In5Se6 [C2/m] / HISS / average DOS within approximately ±0.4 eV of the Fermi level: 0.179 states/eV per atom
CoPdZrSi₂ [F222, no. 22] / MS-B86bl / average DOS within approximately ±0.4 eV of the Fermi level: 0.589 states/eV per atom / Co₂ZrSi₂–Pd₂ZrSi₂ mixing energy (I4/mmm endmembers as reference): 62.51 meV/atom
Au₂Zn₃Sn₂ [P6₃/mmc, no. 194], cadmium on the gold site (11-fold site), 1 in 12 / optB88-vdW / average DOS within approximately ±0.4 eV of the Fermi level: 0.323 states/eV per atom
NiZn₂O₄ [Imma, no. 74] / HSE06 / average DOS within approximately ±0.4 eV of the Fermi level: 0.012 states/eV per atom